First-principles data

harmonic transition-state theory on RPBE//rev-vdW-DF2 run on dissociation of SiCl₃OCH(CH₂N(CH₃)₂)(CH₃)* into SiCl₂OCH(CH₂N(CH₃)₂)(CH₃)* and Cl* on Ni/Si-terminated NiSi(111) (remark: it probably has a faster way to split; the reactant is unbound in this method, so this means little) finished: decadic logarithm of the forward rate coefficient in s⁻¹ at 200 °C = -0.4, decadic logarithm of the forward rate coefficient in s⁻¹ at 300 °C = 1.9, decadic logarithm of the forward rate coefficient in s⁻¹ at 400 °C = 3.5
rev-vdW-DF2//r2SCAN+rVV10 run on W(110) with 3.5×10¹⁴ Br/cm² on its terrace, etch step *WBr + *Br → WBr2(g) (the W is an adatom, and takes Br from the terrace), cell area 1.13 nm² (remark: not checked against measurements; its electronic state is in doubt; the open-shell product is less sure) finished: reaction energy including product desorption = 7.02 eV